First-principles data

Crystal; System; Functional; Remark; Result
hydroxylated α-Al2O3(0001), with 15.3 bridging OH per nm²; "surface O atom (bonded to H and 2 Al, and to Hf of the adsorbate; donating 2 H bonds to O; level with the adsorbate-free surface's top heavy atom; one of 3 alike) beside intact adsorbed HfF4, coverage 0.73 per nm²"; HSE06 ΔSCF on r²SCAN+rVV10 geometries; its lab check passed, but had no case like this; "core-level O 1s binding energy (from the vacuum level of the adsorbate-free surface, calibrated to one measured line) 535.89 eV; core-level O 1s binding-energy shift (relative to the substrate's own line) 1.74 eV"
SiO2 (amorphous, dried, strained and exposed Si, free OH: 1.4/nm²); "O atom (in C3H9HfO3; bonded to C and Hf, and to Si of the surface) of reacted Hf(OMe)4 (split into C3H9HfO3 (on O and Si) and CH3O (on Si)), coverage 0.69 per nm²"; PBEsol ΔSCF on r²SCAN+rVV10 geometries; "its lab check passed, but had no case like this; one small patch, and a learned potential made the glass; the surface is metastable, as it has a lower form; other products may be lower"; "core-level O 1s binding energy (from the vacuum level of the adsorbate-free surface, calibrated to one measured line) 539.13 eV; core-level O 1s binding-energy shift (relative to the substrate's own line) 0.95 eV"
a-HfO2 (6.7 OH/nm²); "surface O atom (bonded to 2 H and Hf; donating 2 H bonds to O; 1.4 Å below the adsorbate-free surface's top heavy atom) beside intact adsorbed CF3COOH, coverage 0.84 per nm²"; PBEsol ΔSCF on r²SCAN+rVV10 geometries; "its lab check passed, but had no case like this; one small patch, and a learned potential made the glass; at best metastable, as a reacted form is lower; a bond of the surface opens"; "core-level O 1s binding energy (from the vacuum level of the adsorbate-free surface, calibrated to one measured line) 537.39 eV; core-level O 1s binding-energy shift (relative to the substrate's own line) 2.88 eV"
Ru(0001), with a quarter layer of O in hcp hollows (2×2); "surface O atom (bonded to 3 Ru, and to Sn of the adsorbate; level with the adsorbate-free surface's top heavy atom) beside reacted SnCl4 (split into Cl3Sn (on O and Ru) and Cl (on Ru)), coverage 0.99 per nm²"; PBEsol ΔSCF on r²SCAN+rVV10 geometries; "its lab check passed, but had no case like this; other products may be lower"; core-level O 1s binding energy (from the Fermi level, calibrated to one measured line) 531.14 eV
clean (-111)-oriented monoclinic ZrO2 surface; "surface O atom (bonded to 2 Zr, and to W of the adsorbate; 0.1 Å above the adsorbate-free surface's top heavy atom) beside reacted WF6 (split into F5W (on O and Zr) and F (on Zr)), coverage 0.75 per nm²"; HSE06 ΔSCF on r²SCAN+rVV10 geometries; "its lab check passed, but had no case like this; other products may be lower"; "core-level O 1s binding energy (from the vacuum level of the adsorbate-free surface, calibrated to one measured line) 535.67 eV; core-level O 1s binding-energy shift (relative to the substrate's own line) 0.49 eV"
O-terminated TiN(111) (1 ML of O on the sites of the next N layer, with H on one third of the O atoms); "surface O atom (bonded to 3 Ti, and to B of the adsorbate; 0.2 Å above the adsorbate-free surface's top heavy atom) beside intact adsorbed BCl3, coverage 1.08 per nm²"; RPBE ΔSCF on r²SCAN+rVV10 geometries; "its lab check passed, but had no case like this; an idealized termination"; core-level O 1s binding energy (from the Fermi level, calibrated to one measured line) 531.57 eV
H-capped Si(111) with H bonded 1:1 to the top-layer Si atoms; "O atom (in C5H3F6O2; bonded to C, and to Si of the surface; accepting an H bond from O) of reacted hexafluoroacetylacetone (enol) (turned into C5H3F6O2 (with H from the slab, on Si)), coverage 0.87 per nm²"; PBEsol ΔSCF on r²SCAN+rVV10 geometries; "its lab check passed, but had no case like this; other products may be lower"; core-level O 1s binding energy (from the vacuum level of the adsorbate-free surface, calibrated to one measured line) 537.01 eV
fluorinated wurtzite ZnO(10-10), with 11.9 F per nm²; "surface O atom (bonded to 3 Zn; 1.8 Å below the surface's top heavy atom; one of 4 alike)"; PBEsol ΔSCF on r²SCAN+rVV10 geometries; "its lab check passed, but had no case like this; the surface is metastable, as it has a lower form"; "core-level O 1s binding energy (from the vacuum level, calibrated to one measured line) 536.60 eV; core-level O 1s binding-energy shift (relative to the substrate's own line) -0.60 eV"